Simulation summary

1. silicon carbide [F4̄3m], under uniaxial compression along [100], all other stress components relaxed: r2SCAN meta-GGA min. phonon freq. (28% compressive strain, small-supercell q-points, excl. Γ acoustic modes, imaginary if < 0) 6.64 THz
2. TiAl [P4/mmm], L10 structure, under a constant hydrostatic tension of 2 GPa, in tension along [001], other stresses relaxed, stress and strain counted from the hydrostatic state: r2SCAN meta-GGA (remark: past the first instability in r2SCAN) lowest phonon frequency at 5% tensile strain (small-supercell wavevectors, translational modes excluded, negative if imaginary) -1.85 THz, lowest phonon frequency at 7.5% tensile strain (small-supercell wavevectors, translational modes excluded, negative if imaginary) -2.62 THz, lowest phonon frequency at 12.5% tensile strain (small-supercell wavevectors, translational modes excluded, negative if imaginary) -0.96 THz, lowest phonon frequency at 20% tensile strain (small-supercell wavevectors, translational modes excluded, negative if imaginary) 2.25 THz, lowest phonon frequency at 30% tensile strain (small-supercell wavevectors, translational modes excluded, negative if imaginary) -0.99 THz
3. boron arsenide [F4̄3m], [100] tensile test at a constant confining pressure of 4 GPa, other stresses relaxed, stress and strain measured from the hydrostatically compressed state: r2SCAN meta-GGA lowest phonon frequency at 27.5% tensile strain (small-supercell wavevectors, translational modes excluded, negative if imaginary) 3.52 THz
4. CdSe [F-43m], in tension along [100], other stresses relaxed: r2SCAN meta-GGA (remark: past the first instability in r2SCAN) lowest phonon frequency at 27.5% tensile strain (small-supercell wavevectors, translational modes excluded, negative if imaginary) 0.81 THz, lowest phonon frequency at 30% tensile strain (small-supercell wavevectors, translational modes excluded, negative if imaginary) 0.79 THz, lowest phonon frequency at 32.5% tensile strain (small-supercell wavevectors, translational modes excluded, negative if imaginary) 0.77 THz, lowest phonon frequency at 35% tensile strain (small-supercell wavevectors, translational modes excluded, negative if imaginary) -1.74 THz, lowest phonon frequency at 37.5% tensile strain (small-supercell wavevectors, translational modes excluded, negative if imaginary) -2.59 THz, lowest phonon frequency at 42.5% tensile strain (small-supercell wavevectors, translational modes excluded, negative if imaginary) -3.81 THz
5. dimolybdenum carbide [Pbcn], ζ-Fe₂N-type (a < c < b), shear on the (100) plane in the [001] direction, all other stress components relaxed: r2SCAN meta-GGA minimum optical phonon frequency at Γ (15.8% shear strain, imaginary shown as negative) 2.39 THz
6. Ru2Al3 [I4/mmm], Os2Al3-type structure, in shear on (001) along [010], other stresses relaxed: r2SCAN meta-GGA lowest phonon frequency at 17.5% shear strain (small-supercell wavevectors, translational modes excluded, negative if imaginary) 1.79 THz
7. hafnium carbide [Fm3̄m], under uniaxial tension along [110], all other stress components relaxed: r2SCAN meta-GGA lowest phonon frequency at 15% tensile strain (small-supercell wavevectors, translational modes excluded, negative if imaginary) 0.38 THz
8. tungsten [Pm3̄n], A15 phase, pure shear stress on the (001) plane in the [010] direction: r2SCAN meta-GGA lowest phonon frequency at 24.5% shear strain (small-supercell wavevectors, translational modes excluded, negative if imaginary) 0.47 THz
9. nickel monosilicide [Pnma], MnP-type, b < a < c, uniaxial strain perpendicular to (001), transverse lattice vectors fixed: r2SCAN meta-GGA (remark: past the first instability in r2SCAN) lowest phonon frequency at 12% tensile strain (small-supercell wavevectors, translational modes excluded, negative if imaginary) 1.15 THz, lowest phonon frequency at 18% tensile strain (small-supercell wavevectors, translational modes excluded, negative if imaginary) -2.09 THz
10. tantalum nitride [P6̄2m], ε-phase, [101̄0] tension, all other stress components relaxed: r2SCAN meta-GGA lowest phonon frequency at 17.5% tensile strain (small-supercell wavevectors, translational modes excluded, negative if imaginary) 2.49 THz
11. cobalt [P6₃/mmc], under uniaxial strain perpendicular to (101̄0), in-plane lattice parameters fixed: DFT (PBEsol) lowest phonon frequency at 12% tensile strain (small-supercell wavevectors, translational modes excluded, negative if imaginary) 2.87 THz
12. ruthenium [Fm3̄m], under uniaxial tension along [221], all other stress components relaxed: r2SCAN meta-GGA lowest phonon frequency at 2.5% tensile strain (small-supercell wavevectors, translational modes excluded, negative if imaginary) 2.63 THz
13. TaAl3 [I4/mmm], D022 structure, in compression along [001], other stresses relaxed: r2SCAN meta-GGA min. phonon freq. (12% compressive strain, small-supercell q-points, excl. Γ acoustic modes, imaginary if < 0) 2.97 THz
14. rhodium aluminide [Pm3̄m], pure shear stress on the (110) plane in the [11̄1] direction: r2SCAN meta-GGA lowest phonon frequency at 24.5% shear strain (small-supercell wavevectors, translational modes excluded, negative if imaginary) 0.22 THz
15. WC [P-6m2], WC-type structure, in hydrostatic tension: r2SCAN meta-GGA (remark: past the first instability in r2SCAN) frequency of the softest non-translational phonon mode in a small supercell under 12% mean linear strain (negative values denote imaginary modes) -4.42 THz